Computed values

trigonal CaPtSn (P31m, no. 157), Cᵢ⁰ center, 27-atom cell, from the pure elements by PET-OMat-S (machine-learned potential) => ΔEf 2.46 eV
hexagonal BaGaPd₂(112̄0) (P6₃/mmc, no. 194), 8.8 Å film by HSE => calculated energy gap 0.00 eV
rhombohedral Ag₂Co₂Cu(112̄0) (R3m, no. 160), 4.0 Å film by r²SCAN => E_vac − EF 4.27 eV
Ti4CrPd3 (P4/mmm), (110) surface, 10.3 Å film by GAM (remark: doubtful: it includes the strain energy of another functional's geometry) => surface energy per unit area 1.99 J/m^2
TiRuNiAl (F-43m), neutral Al-on-Ni antisite, 32-atom cell by mBEEF => average DOS within approximately ±0.4 eV of the Fermi level 0.644 states/eV per atom
Au3Zn8 (C2/m) by HSE => average DOS within approximately ±0.4 eV of the Fermi level 0.181 states/eV per atom
orthorhombic PtRhVW (Pmmm, no. 47), Re_W center, 1 in 8 by r²SCAN => unit-cell parameter a 3.793 Å, unit-cell parameter b 3.839 Å, length of lattice vector c 3.916 Å, average distance from the dopant site to its 12 nearest neighbors 2.707 Å, relative variation of the volume per atom -0.258 %
monoclinic AgCl₂F₄FrSn (C2, no. 5) by r2SCAN+SOC => formation energy from the elements -2.12 eV atom⁻¹
orthorhombic La₂S₃ (Fddd, no. 70) by HSEsol => calculated energy gap 2.99 eV [experiment: La2S3 (phase not stated): band gap 2.8 eV]
orthorhombic Pd₃Te₂(100) (Cmcm, no. 63), 3.9 Å film by HSE => average DOS within approximately ±0.2 eV of the Fermi level 0.426 states/eV per atom
AlB5N6 (C2), (100) surface, 4.0 Å film by HSE => calculated Eg (direct) 1.721 eV
rhombohedral BSe (R3̄m, no. 166), freestanding sheet, 1 layer by LDA => cleaving energy 0.13 J/m^2
hexagonal CoCuP₂Sr₂ (P6̄m2, no. 187) by r²SCAN => unit-cell parameter a 3.987 Å, length of lattice vector c 8.857 Å, density 4.899 g/cm³, mean nearest-neighbor separation 2.595 Å, shortest nearest-neighbor distance 2.302 Å
tetragonal Ca₂GaP₃Pd₇ (I4̄m2, no. 119), Ca_Pd⁰ center (site 3 of 4), 26-atom cell, from the pure elements by MACE-MPA-0 (machine-learned potential) => ΔEf 0.16 eV
triclinic Ge₃Na₂P₃ (P1̄, no. 2) by r²SCAN => unit-cell parameter a 3.619 Å, unit-cell parameter b 8.980 Å, length of lattice vector c 11.38 Å
PtPd2Ni4 (R3m) by MACE-MPA-0 (machine-learned potential) => G_VRH 81.21 GPa, polycrystalline Young's modulus (Hill) 214.1 GPa, elastic constant C11 320.7 GPa, elastic constant C12 144.3 GPa, elastic constant C13 125.2 GPa, elastic constant C33 335.0 GPa
orthorhombic Co₆TaTi₅(010) (Cmmm, no. 65), 6.3 Å film by r²SCAN (remark: doubtful) => E_vac − EF 4.18 eV
triclinic C₆Ta₃Ti₂W (P1̄, no. 2) by N12 => average DOS within approximately ±0.4 eV of the Fermi level 0.346 states/eV per atom
tetragonal Al₂MoO₆(001) (P4₂/mnm, no. 136), 4.3 Å film by r²SCAN => calculated Eg (direct) 2.300 eV
Sc7In (Fm-3m), Lu substituting for Sc (next to 2 In and 10 Sc), 1 in 28 by r²SCAN => substitution energy E_sub 0.05 eV
Ca6SeTe5 (C2/m), (010) surface, 13.2 Å film by r²SCAN => calculated energy gap 1.80 eV
WP4 (C2/c), (001) surface, 10.9 Å film by r²SCAN => surface energy per unit area 1.04 J/m^2
trigonal Al₆Cu₂Ru (P3̄m1, no. 164) by HSE => average DOS within approximately ±0.4 eV of the Fermi level 0.322 states/eV per atom
orthorhombic H₄Li₃Rh (Cmcm, no. 63) by PBEsol+DMFT => long-time d-shell moment in the paramagnet (maximum over sites) 0.031 μB, largest instantaneous d-electron local moment 0.948 μB